First-principles data

NaKO [P4/nmm, No. 129]; r2SCAN; vibrational free energy (50 K): 38 meV/atom; vibrational free energy (100 K): 34 meV/atom; vibrational free energy (200 K): 18 meV/atom; vibrational free energy (298 K): -8 meV/atom; vibrational free energy (600 K): -129 meV/atom; vibrational free energy (1000 K): -350 meV/atom
2H-CuYO₂ [P6₃/mmc, No. 194]; r2SCAN; vibrational free energy (50 K): 56 meV/atom; vibrational free energy (100 K): 53 meV/atom; vibrational free energy (200 K): 40 meV/atom; vibrational free energy (298 K): 19 meV/atom; vibrational free energy (600 K): -83 meV/atom; vibrational free energy (1000 K): -276 meV/atom
Ca3MgSe4 [P4/mmm]; r2SCAN+rVV10; vibrational free energy (50 K): 28 meV/atom; vibrational free energy (100 K): 24 meV/atom; vibrational free energy (200 K): 4 meV/atom; vibrational free energy (298 K): -28 meV/atom; vibrational free energy (600 K): -167 meV/atom; vibrational free energy (1000 K): -412 meV/atom
Mo₃InTe₃ [P6₃/m, No. 176]; r2SCAN+rVV10; vibrational free energy (50 K): 25 meV/atom; vibrational free energy (100 K): 18 meV/atom; vibrational free energy (200 K): -7 meV/atom; vibrational free energy (298 K): -43 meV/atom; vibrational free energy (600 K): -199 meV/atom; vibrational free energy (1000 K): -465 meV/atom
Na₂TeO₃ [P2₁/c, No. 14]; r2SCAN; vibrational free energy (50 K): 52 meV/atom; vibrational free energy (100 K): 50 meV/atom; vibrational free energy (200 K): 37 meV/atom; vibrational free energy (298 K): 15 meV/atom; vibrational free energy (600 K): -92 meV/atom; vibrational free energy (1000 K): -289 meV/atom
InAsO₄ [Pnma, No. 62]; r2SCAN; vibrational free energy (50 K): 73 meV/atom; vibrational free energy (100 K): 71 meV/atom; vibrational free energy (200 K): 62 meV/atom; vibrational free energy (298 K): 45 meV/atom; vibrational free energy (600 K): -41 meV/atom; vibrational free energy (1000 K): -210 meV/atom
ordered SrTe₀.₂Se₀.₈ [I4/m, No. 87]; r2SCAN+rVV10; vibrational free energy (50 K): 20 meV/atom; vibrational free energy (100 K): 15 meV/atom; vibrational free energy (200 K): -11 meV/atom; vibrational free energy (298 K): -49 meV/atom; vibrational free energy (600 K): -208 meV/atom; vibrational free energy (1000 K): -480 meV/atom
Ga₂BaH₂ [P3̄m1, No. 164]; r2SCAN; vibrational free energy (50 K): 88 meV/atom; vibrational free energy (100 K): 85 meV/atom; vibrational free energy (200 K): 70 meV/atom; vibrational free energy (298 K): 47 meV/atom; vibrational free energy (600 K): -54 meV/atom; vibrational free energy (1000 K): -238 meV/atom
V₂BaK₄S₈ [Ibam, No. 72]; r2SCAN+rVV10; vibrational free energy (50 K): 34 meV/atom; vibrational free energy (100 K): 29 meV/atom; vibrational free energy (200 K): 8 meV/atom; vibrational free energy (298 K): -23 meV/atom; vibrational free energy (600 K): -162 meV/atom; vibrational free energy (1000 K): -404 meV/atom
NbCs₃Se₄ [Pnma, No. 62]; r2SCAN+rVV10; vibrational free energy (50 K): 18 meV/atom; vibrational free energy (100 K): 8 meV/atom; vibrational free energy (200 K): -26 meV/atom; vibrational free energy (298 K): -71 meV/atom; vibrational free energy (600 K): -254 meV/atom; vibrational free energy (1000 K): -557 meV/atom
ScFe6Sn6 [P6/mmm]; r2SCAN; vibrational free energy (50 K): 29 meV/atom; vibrational free energy (100 K): 26 meV/atom; vibrational free energy (200 K): 7 meV/atom; vibrational free energy (298 K): -23 meV/atom; vibrational free energy (600 K): -158 meV/atom; vibrational free energy (1000 K): -397 meV/atom
Ta₂AgF₁₂ [P1̄, No. 2]; r2SCAN+rVV10; vibrational free energy (50 K): 52 meV/atom; vibrational free energy (100 K): 49 meV/atom; vibrational free energy (200 K): 33 meV/atom; vibrational free energy (298 K): 8 meV/atom; vibrational free energy (600 K): -106 meV/atom; vibrational free energy (1000 K): -313 meV/atom
BiGaNi₂Zr₂ [I4̄2d, No. 122]; r2SCAN; vibrational free energy (50 K): 31 meV/atom; vibrational free energy (100 K): 28 meV/atom; vibrational free energy (200 K): 11 meV/atom; vibrational free energy (298 K): -18 meV/atom; vibrational free energy (600 K): -148 meV/atom; vibrational free energy (1000 K): -380 meV/atom
Heusler AlTiCo₂ [Fm3̄m, No. 225]; r2SCAN; vibrational free energy (50 K): 47 meV/atom; vibrational free energy (100 K): 46 meV/atom; vibrational free energy (200 K): 36 meV/atom; vibrational free energy (298 K): 17 meV/atom; vibrational free energy (600 K): -82 meV/atom; vibrational free energy (1000 K): -272 meV/atom
CsN₂H₅ [Pnma, No. 62]; r2SCAN; vibrational free energy (50 K): 207 meV/atom; vibrational free energy (100 K): 204 meV/atom; vibrational free energy (200 K): 193 meV/atom; vibrational free energy (298 K): 176 meV/atom; vibrational free energy (600 K): 100 meV/atom; vibrational free energy (1000 K): -41 meV/atom
VK₃S₄ [Pnma, No. 62]; r2SCAN+rVV10; vibrational free energy (50 K): 34 meV/atom; vibrational free energy (100 K): 29 meV/atom; vibrational free energy (200 K): 8 meV/atom; vibrational free energy (298 K): -23 meV/atom; vibrational free energy (600 K): -160 meV/atom; vibrational free energy (1000 K): -402 meV/atom
Hg(OH)F [P212121]; r2SCAN; vibrational free energy (50 K): 109 meV/atom; vibrational free energy (100 K): 105 meV/atom; vibrational free energy (200 K): 90 meV/atom; vibrational free energy (298 K): 67 meV/atom; vibrational free energy (600 K): -34 meV/atom; vibrational free energy (1000 K): -218 meV/atom
BaMn₂P₂O₈ [R3̄, No. 148]; r2SCAN+U; vibrational free energy (50 K): 81 meV/atom; vibrational free energy (100 K): 79 meV/atom; vibrational free energy (200 K): 69 meV/atom; vibrational free energy (298 K): 53 meV/atom; vibrational free energy (600 K): -31 meV/atom; vibrational free energy (1000 K): -195 meV/atom
SrO₂ [C2/c, No. 15]; r2SCAN; vibrational free energy (50 K): 53 meV/atom; vibrational free energy (100 K): 51 meV/atom; vibrational free energy (200 K): 39 meV/atom; vibrational free energy (298 K): 17 meV/atom; vibrational free energy (600 K): -87 meV/atom; vibrational free energy (1000 K): -283 meV/atom
Ca2RhHfO6 [P21/c]; r2SCAN; vibrational free energy (50 K): 61 meV/atom; vibrational free energy (100 K): 59 meV/atom; vibrational free energy (200 K): 50 meV/atom; vibrational free energy (298 K): 33 meV/atom; vibrational free energy (600 K): -56 meV/atom; vibrational free energy (1000 K): -231 meV/atom
YIr3B2 [P6/mmm]; r2SCAN; vibrational free energy (50 K): 44 meV/atom; vibrational free energy (100 K): 40 meV/atom; vibrational free energy (200 K): 23 meV/atom; vibrational free energy (298 K): -4 meV/atom; vibrational free energy (600 K): -127 meV/atom; vibrational free energy (1000 K): -347 meV/atom
Cs₂Mo₃O₁₂Se [P6₃, No. 173]; r2SCAN; vibrational free energy (50 K): 66 meV/atom; vibrational free energy (100 K): 63 meV/atom; vibrational free energy (200 K): 50 meV/atom; vibrational free energy (298 K): 29 meV/atom; vibrational free energy (600 K): -70 meV/atom; vibrational free energy (1000 K): -257 meV/atom
Ga₆Ti₁₀N [P3̄1m, No. 162]; r2SCAN; vibrational free energy (50 K): 40 meV/atom; vibrational free energy (100 K): 38 meV/atom; vibrational free energy (200 K): 24 meV/atom; vibrational free energy (298 K): 0.0 meV/atom; vibrational free energy (600 K): -114 meV/atom; vibrational free energy (1000 K): -325 meV/atom
CaBi2O6 [P42/mnm]; r2SCAN; vibrational free energy (50 K): 59 meV/atom; vibrational free energy (100 K): 57 meV/atom; vibrational free energy (200 K): 46 meV/atom; vibrational free energy (298 K): 27 meV/atom; vibrational free energy (600 K): -69 meV/atom; vibrational free energy (1000 K): -252 meV/atom